First-principles data

Q: What does vdW-DF3-opt1 give for Zn9Al2Ga in No. 2 (remark: doubtful: it includes the strain energy of another functional's geometry)?
A: The ΔE_mix vs. C2/m Zn3Al and C2/m Zn3Ga is 1.370 meV/atom.